DFT results

formula	system	functional	remark	result
bare Co(0001)	surface Co atom (bonded to 9 Co, and to Cl of the adsorbate; 0.1 Å above the adsorbate-free surface's top heavy atom; one of 3 alike) beside reacted AlMe2Cl (split into CH3Al (on Co), CH3 (on Co) and Cl (on Co)), coverage 1.19 per nm²	r²SCAN on r²SCAN+rVV10 geometries	other products may be lower	Bader charge of Co (ground state) 0.12 e; Bader charge of Co (with the core hole, counting its charge) 0.00 e; local spin moment of Co (ground state) 1.85 μB; local spin moment of Co (with the core hole) 0.52 μB; range of the initial-state Co 2p3/2 shifts over the like atoms (highest less lowest) 0.08 eV
SnS-type GeS monolayer	at +4% strain along the zigzag axis with the other axis held, uniform polarization reversal at fixed lattice, s is the path length over all atoms	r²SCAN+rVV10	not checked against measurements	polar displacement of the metals along the armchair axis at s = 0.21 Å 0.61 Å; polar displacement of the metals along the armchair axis at s = 0.44 Å 0.46 Å; polar displacement of the metals along the armchair axis at s = 0.72 Å 0.26 Å; polar displacement of the metals along the armchair axis at s = 1.21 Å 0.02 Å; polar displacement of the metals along the armchair axis at s = 1.51 Å 0.00 Å
an isolated pair of neutral Mg and Kr atoms	lowest electronic state found, positive if the Kr end is positive	scalar-relativistic r²SCAN	-	dipole moment (1.8 Å apart) 4.96 D; dipole moment (2 Å apart) 4.76 D; dipole moment (2.2 Å apart) 4.29 D; dipole moment (2.4 Å apart) 3.66 D; dipole moment (2.6 Å apart) 2.97 D; dipole moment (2.8 Å apart) 2.30 D
isolated system of one neutral ruthenium atom and one neutral thallium atom	most stable electronic state found, E = 0 for the dissociated atoms	scalar-relativistic ωB97M-V	not checked against measurements	interaction energy (0.9 Å apart) 459.0 eV; interaction energy (1 Å apart) 288.4 eV
interstitial Ir in amorphous ZrB2	initially placed in the largest voids and relaxed, averaged over sites	PBEsol on r²SCAN geometries	not checked against measurements; a learned potential made the glass	solution energy (against bulk Ir) -0.77 eV
unimolecular decomposition of MoCl2(g) to MoCl(g) and Cl(g)	-	PBE0-D3(BJ)//ωB97X-D3(BJ)	not checked against measurements	bond dissociation energy at 0 K 3.90 eV
gaseous Mn(EtCp)2	name: bis(ethylcyclopentadienyl)manganese	ωB97X-D3(BJ)	a ground state's spin is unsure	shortest Mn-C distance (center to ligand) 2.080 Å; longest Mn-C distance (center to ligand) 2.163 Å; EtCp-Mn-EtCp angle 180 degrees
N2H4 adsorbed on Mo(110) with an Br precoverage of 3.6 nm⁻²	A = 1.12 nm²	r²SCAN+rVV10//rev-vdW-DF2	the same calculation in rev-vdW-DF2 missed its lab check on clean surfaces	adsorption energy (negative if bound) -1.87 eV; change in adsorption energy from the clean surface (positive if weaker) 0.01 eV